DFT results

Task: estimate the r2SCAN+D3(BJ) result for orthorhombic HfSnS$_{4}$ (No. 26).
Answer: theoretical lowest direct bandgap 1.129 eV

Task: estimate the r2SCAN meta-GGA result for the point defect $\mathrm{Se_{O}}$ (5-fold site) in monoclinic Sr$_{2}$NiPoO$_{6}$ (No. 12) (substituted fraction x = 1/18).
Answer: substitution energy 3.60 eV

Task: estimate the PBEsol+DMFT result for tetragonal CuAl$_{2}$O$_{4}$ (No. 141).
Answer: maximum long-time d-shell magnetic moment in the paramagnetic phase 0.946 μ_B and max. d-shell μ$_{inst}$ 0.975 μ_B

Task: estimate the HSE06 hybrid DFT result for the orthorhombic YZn$_{3}$ (001) surface (No. 62) (14.9 Å thick) (remark: doubtful: it includes the strain energy of another functional's geometry).
Answer: surface energy σ 1.25 J m⁻²

Q: What does r2SCAN-L give for KCu4S3 (P4/mmm)?
A: The mean density of states in a window of roughly ±0.4 eV centred on E$_{F}$ is 0.517 states/eV per atom.

Q: What does DFT (PBEsol) give for monoclinic Ga$_{5}$AlP$_{4}$As$_{2}$ (No. 8)?
A: The bulk modulus K is 80 GPa.

Q: What does DFT (PBEsol) give for hexagonal MgAu$_{6}$Ag (No. 187)?
A: The mean density of states in a window of roughly ±0.4 eV centred on E$_{F}$ is 0.308 states/eV per atom.

Task: estimate the N12-SX result for the (11-20) surface of Cd3ZnS2Te2 (P3m1) (4.3 Å film).
Answer: valence band maximum below the vacuum level 6.21 eV

Task: estimate the DFT (PBEsol) result for a neutral Ti interstitial in Zr2TiN (Immm) (36-atom cell).
Answer: mean density of states in a window of roughly ±0.4 eV centred on E$_{F}$ 0.792 states/eV per atom

Task: estimate the OFR2 result for BaPtCu (P-6m2).
Answer: mean density of states in a window of roughly ±0.4 eV centred on E$_{F}$ 0.429 states/eV per atom

Task: estimate the WC result for monoclinic GaIn$_{2}$N$_{3}$ (No. 9) (remark: doubtful: it includes the strain energy of another functional's geometry).
Answer: ΔH$_{f}$ -0.14 eV atom⁻¹

Q: What does HSE06 hybrid DFT give for the (10-10) surface of CoAuCu4Sn6 (P-3m1) (3.5 Å film)?
A: The theoretical energy gap is 0.00 eV.

Task: estimate the r2SCAN+D3(BJ)-ATM result for the neutral point defect $\mathrm{V_{Hf}}$ in orthorhombic La$_{2}$HfZrO$_{7}$ (No. 74) (44-atom host supercell, chemical potentials taken from the elemental phases) (remark: doubtful: it includes the strain energy of another functional's geometry).
Answer: defect formation enthalpy ΔH$_{f}$ 18.26 eV

Task: estimate the r2SCAN meta-GGA result for the point defect $\mathrm{Ba_{Sr}}$ in monoclinic SrTiVO$_{5}$ (No. 15) (substituted fraction x = 1/4) (remark: doubtful: the cells may differ in a second way, such as a distortion that only some of them made, so their differences needn't come from the stated change).
Answer: substitution energy 0.16 eV

Task: estimate the r2SCAN meta-GGA result for monoclinic Zr$_{3}$Co$_{8}$Ni (No. 8).
Answer: cell parameter a 8.382 Å, lattice constant b 4.839 Å and c-axis length 8.335 Å

Q: What does vdW-DF3-opt1 give for a neutral Ge-on-Zr antisite (site 1 of 2) in Zr2TiGeO8 (Cmm2) (24-atom cell)?
A: The theoretical max. energy gap near E$_{F}$ is 1.976 eV and the theoretical highest occupied to lowest unoccupied eigenvalue gap is 1.976 eV.

Task: estimate the DD-RSH-CAM result for Ge7Si9 (Cm).
Answer: theoretical max. energy gap near E$_{F}$ 0.982 eV and theoretical highest occupied to lowest unoccupied eigenvalue gap 0.982 eV

Task: estimate the HSE06 hybrid DFT result for MgSc6Ir5 (C2/m).
Answer: mean density of states in a window of roughly ±0.4 eV centred on E$_{F}$ 0.284 states/eV per atom

Task: estimate the DFT-LDA result for the neutral point defect $\mathrm{V_{C}}$ in orthorhombic ordered Cs$_{0.5}$Rb$_{0.5}$C (No. 62) (32-atom supercell).
Answer: theoretical highest occupied to lowest unoccupied eigenvalue gap 0.228 eV

Task: estimate the DFT (PBEsol) result for the neutral point defect $\mathrm{V_{Sb}}$ in cubic Sr$_{3}$SbBr$_{3}$ (No. 221) (28-atom supercell).
Answer: theoretical max. energy gap near E$_{F}$ 0.873 eV and theoretical highest occupied to lowest unoccupied eigenvalue gap 0.000 eV

Task: estimate the HISS result for the orthorhombic Ru$_{2}$Ni$_{3}$Al$_{5}$ (100) surface (No. 65) (6.1 Å thick).
Answer: mean density of states in a window of roughly ±0.2 eV centred on E$_{F}$ 0.365 states/eV per atom

Q: What does HSE12s give for juangodoyite Na$_{2}$CuC$_{2}$O$_{6}$ (remark: doubtful)?
A: The theoretical max. energy gap near E$_{F}$ is 5.132 eV.

Task: estimate the DFT (PBEsol) result for tetragonal Zn$_{2}$OS (No. 122).
Answer: ΔH$_{f}$ -1.09 eV atom⁻¹

Q: What does DFT (PBEsol) give for a neutral Te-on-Zn antisite (site 2 of 7) in Zn7S6Te (R3m) (42-atom cell) (remark: doubtful)?
A: The total spin moment m$_{s}$ of the cell is 0.162 μ_B and the largest atomic spin magnetic moment is 0.041 μ_B.

Task: estimate the r2SCAN meta-GGA result for the neutral point defect $\mathrm{Ni_{Ga}}$ in tetragonal Fe$_{2}$IrCo$_{2}$NiGa$_{2}$ (No. 115) (32-atom supercell) (remark: doubtful).
Answer: total spin moment m$_{s}$ of the cell 38.63 μ_B

Q: What does r2SCAN meta-GGA give for the neutral point defect $\mathrm{V_{In}}$ in monoclinic ordered LiInS$_{0.5}$Te$_{1.5}$ (No. 5) (32-atom host supercell, chemical potentials taken from the elemental phases)?
A: The defect formation enthalpy ΔH$_{f}$ is 3.62 eV.

Task: estimate the DFT (PBEsol) result for the cubic CoNiZnGe (110) surface (No. 216) (4.0 Å thick).
Answer: magnetic moment 0.00 Bohr magnetons per atom

Task: estimate the HSE06 hybrid DFT result for monoclinic Sc$_{2}$Pt$_{7}$RhIn$_{6}$ (No. 6).
Answer: ΔH$_{f}$ -0.84 eV atom⁻¹

Task: estimate the MACE-MPA-0 (machine-learned potential) result for zinc-blende BeS (No. 216).
Answer: average volume per atom 14.4 Å3/atom

Task: estimate the DFT (PBEsol) result for orthorhombic ordered MnNi$_{5}$Al$_{0.5}$Ga$_{1.5}$ (No. 38).
Answer: magnetic moment 0.50 Bohr magnetons per atom

Task: estimate the DFT-LDA result for orthorhombic ordered Sn$_{0.5}$SiGe$_{1.5}$C (No. 25) (remark: doubtful: it includes the strain energy of another functional's geometry).
Answer: ΔH$_{f}$ 0.48 eV atom⁻¹

Q: What does HSE06 hybrid DFT give for the (100) surface of Pd2Te2SeS (P21) (18.3 Å film)?
A: The theoretical energy gap is 0.00 eV.